At the hybrid DFT (HSE06) level, a Ge dangling bond (backed by two Si and one Ge) with Sb in place of the Ge near the interface of SiO2 on relaxed Si0.5Ge0.5(001) (d_int = 0.9 Å (in Si0.5Ge0.5, from interface #1)) (remark: one site in one model; shallow levels aren't counted) shows a stable charge state q for EF anywhere in the Si0.5Ge0.5 band gap of 0.00 e.